DFT results

| crystal | case | method | remark | result |
|---|---|---|---|---|
| interstitial Y in a-SiN:H with 20 at.% H | charge state 0, averaged over the lowest-energy site in each cell | PBEsol on r²SCAN geometries | not checked against measurements; the glass is a bond-switching model; the guest binds to a flaw of the glass in some cells | solution energy referenced to bulk Y -0.90 eV; solution energy (atomic Y reference) -5.51 eV |
| low-density amorphous structure of InGaZnO4 at 5.24 grams per cubic centimetre | In atom (bonded to 5 O at 2.06 to 2.36 Å), melt-quench model no. 3, without defects | LAK on r²SCAN geometries | such values missed their lab check, which had only other elements; a learned potential made the glass | quadrupole coupling constant C_Q of ¹¹⁵In 210 MHz |
| In-Ga-Zn oxide (amorphous, 1:2:1 metal atomic ratio) | O atom (bonded to 1 In and 2 Zn; 3.36 Å from the defect) at interstitial H (charge +1; as a hydroxyl; nearest metals Zn at 2.5 Å, Zn at 2.5 Å, Zn at 2.5 Å, Ga at 3.2 Å and Ga at 3.2 Å) | r2SCAN meta-GGA | not checked against measurements; a learned potential made the glass; without the cell's charged background, about 0.2 eV higher per unit of positive charge; with the core hole its sign may differ | initial-state chemical shift of the O 1s binding energy from its mean in the defect-free film -0.64 eV; O 1s binding energy shift without final-state effects, relative to the same atom in the absence of the defect 0.09 eV |
| SiO2 (amorphous, dried, strained and exposed Si, free OH: 1.4/nm²) | P atom (bonded to 3 O and C) of intact adsorbed BuPO3H2, coverage = 0.69/nm2 | r²SCAN+rVV10 | one small patch, and a learned potential made the glass; the surface is metastable, as it has a lower form; at best metastable, as a reacted form is lower | minimum P–O bond length 1.54 Å; distance from P to its farthest bonded O neighbor 1.56 Å; phosphorus–carbon bond length 1.76 Å; z − z(top heavy atom of the adsorbate-free surface) 0.4 Å |